ThOHBr in R-3m was studied in SevenNet-0+D3(BJ) (machine-learned potential), where its bulk modulus K equals 54 GPa. Cu2PtFe in P4mm was studied in EAM (force field), where its bulk modulus K equals 131 GPa. Within HSE06 hybrid DFT, AuBa2O3 in Immm is found to have a bulk modulus K of 83 GPa. CoHf2P in Amm2 was studied in SevenNet-0 (machine-learned potential), where its bulk modulus K equals 157 GPa. Within DFT (PBEsol), Al3PAs2 in I-4m2 is found to have a bulk modulus K of 77 GPa. Within DFT (PBEsol), InBi2TeSe3Cl in Cm is found to have a bulk modulus K of 26 GPa. Ni5CoSc2B4 in Cmmm was studied in DFT (PBEsol), where its bulk modulus K equals 227 GPa. Within DFT (PBEsol), TiNb2HfN2 in Pm is found to have a bulk modulus K of 231 GPa. ZnBa2O2Cl2 in C2/m was studied in MACE-MPA-0 (machine-learned potential), where its bulk modulus K equals 33 GPa. Within HISS, AlGaZnSeS2Te in P1 is found to have a bulk modulus K of 48 GPa. Within DFT (PBEsol), ZrInNaSe3 in P21/m is found to have a bulk modulus K of 33 GPa. silica (SiO2) in Ama2 was studied in PET-OMAD-S (machine-learned potential), where its bulk modulus K equals 24 GPa. Experimentally, SiO2 (amorphous, vitreous silica) has a bulk modulus of 37.4 GPa (298 K). Within PET-OMAD-S (machine-learned potential), AuPd2Ba in R-3m is found to have a bulk modulus K of 55 GPa. VTi2C in P63/mmc was studied in DFT (PBEsol), where its bulk modulus K equals 160 GPa. Sc2O2Se in P-3m1 was studied in HSE06 hybrid DFT, where its bulk modulus K equals 138 GPa. HgPb3S3Se in Pmmm was studied in DFT (PBEsol), where its bulk modulus K equals 61 GPa. Within PET-OMat-S (machine-learned potential), Zn2HgMgS4 in R3m is found to have a bulk modulus K of 59 GPa. Within rVV10, V2TiZrS8 in C2/m is found to have a bulk modulus K of 43 GPa. ZnCu2Hf in Fm-3m was studied in WC, where its bulk modulus K equals 153 GPa. Within PET-MAD-S 1.6 (machine-learned potential), AuPbSnCl7 in P1 is found to have a bulk modulus K of 13 GPa. AuLa2O2 in I4/mmm was studied in MACE-MPA-0 (machine-learned potential), where its bulk modulus K equals 72 GPa. Within PET-OMat-S (machine-learned potential), La2RuGe in Amm2 is found to have a bulk modulus K of 64 GPa. Sr2AuP in R-3m was studied in MACE-MPA-0 (machine-learned potential), where its bulk modulus K equals 36 GPa. AgRuTi4 in P4/mmm was studied in HSE06 hybrid DFT, where its bulk modulus K equals 141 GPa. Within DFT (PBEsol), Sc3Rb2KTe6 in Cm is found to have a bulk modulus K of 32 GPa. Within DFT (PBEsol), GaAl3S4Se2 in Cm is found to have a bulk modulus K of 29 GPa. Within DFT (PBEsol), aluminum niobate (AlNbO4) in P2/c is found to have a bulk modulus K of 211 GPa. Ca3SSe2 in Immm was studied in PET-OMat-S (machine-learned potential), where its bulk modulus K equals 50 GPa. Within MACE-MPA-0 (machine-learned potential), TiNi2Si2 in I4/mmm is found to have a bulk modulus K of 166 GPa. PdPtHf2 in Cmmm was studied in MACE-MPA-0 (machine-learned potential), where its bulk modulus K equals 154 GPa. Al6PSb5 in Pmm2 was studied in PET-OMat-S (machine-learned potential), where its bulk modulus K equals 52 GPa. Ga2AsSb in Pmm2 was studied in DFT (PBEsol), where its bulk modulus K equals 59 GPa.